{"formula": "L12 Ir3Ti", "case": "substitutional tantalum impurity at the titanium site (Ta_Ti), 1 in 8", "xc": "DFT (PBEsol)", "substitution energy [eV]": 0.09}
{"formula": "Cs4TeHI", "sg": "I4mm", "case": "neutral Cs vacancy (next to 1 H), 35-atom cell", "xc": "DFT (r2SCAN)", "theoretical widest gap near the Fermi level [eV]": 2.707, "theoretical gap between filled and empty levels [eV]": 0.000}
{"formula": "Ru2GdSi2", "sg": "I4/mmm", "case": "substitutional gallium impurity at the silicon site (Ga_Si), 25% Ga", "xc": "TASK", "density of states within about 0.4 eV of the Fermi level [states/eV per atom]": 0.442, "spin polarisation near the Fermi level [%]": 3.67, "net spin moment of the cell [μB]": 14.73, "largest spin moment on one atom [μB]": 6.860}
{"formula": "lanthanum monosilicate", "sg": "P21/c", "case": "substitutional titanium impurity at the lanthanum site (Ti_La) (8-fold site), 1 in 8", "xc": "DFT (r2SCAN)", "net spin moment of the cell [μB]": 1}
{"formula": "Sb4SeTe5(100) surface", "sg": "Imm2", "case": "4.3 Å film", "xc": "DFT (PBEsol)", "work function [eV]": 4.19}
{"formula": "Al4GaP4As(010) surface", "sg": "Cm", "case": "5.8 Å film", "xc": "LAK", "electron affinity [eV]": 4.92}
{"formula": "PdY2Ca", "sg": "P4/mmm", "xc": "DFT (LDA)", "density of states within about 0.2 eV of the Fermi level [states/eV per atom]": 1.205}
{"formula": "In2Ag7Au3", "sg": "P3m1", "case": "neutral indium monovacancy (V_In) (next to 3 Ag, 3 Au and 6 In), 48-atom cell, from the pure elements", "xc": "SG4", "remark": "doubtful: it includes the strain energy of another functional's geometry", "formation energy [eV]": 0.19}
{"formula": "GaIn5Se3S3", "sg": "P1", "case": "neutral interstitial indium (In_i), 36-atom cell, from the pure elements", "xc": "rVV10", "formation energy [eV]": 1.33}
{"formula": "Ga3PAs2", "sg": "C2", "xc": "DFT (PBEsol)", "formation energy [eV/atom]": -0.34}
{"formula": "Mg5ZnGa2", "sg": "P63/mmc", "case": "Li substituting for Zn, 1 in 6", "xc": "WC", "density of states within about 0.4 eV of the Fermi level [states/eV per atom]": 0.282}
{"formula": "Ni5Ir4(110) surface", "sg": "I4/mmm", "case": "11.0 Å film", "xc": "HSE03", "work function [eV]": 5.20}
{"formula": "Sn4Rh", "sg": "I41/acd", "xc": "SG4", "remark": "doubtful", "density of states within about 0.4 eV of the Fermi level [states/eV per atom]": 0.386}
{"formula": "V4CP2N", "sg": "P-3m1", "xc": "DFT (r2SCAN)", "lattice constant a [Å]": 3.060, "lattice constant c [Å]": 10.82}
{"formula": "Zn2Ni5As(100) surface", "sg": "I4/mmm", "case": "3.6 Å film", "xc": "PET-OMat-S (machine-learned potential)", "surface energy [J/m2]": 1.54}
{"formula": "Au3CsS2", "sg": "P-3m1", "case": "substitutional phosphorus impurity at the sulfur site (P_S), 1 in 12", "xc": "r2SCAN+D3(BJ)-ATM", "remark": "doubtful: it relaxed to a cell whose proportions differ from the given one's by over 8%", "substitution energy [eV]": 1.52}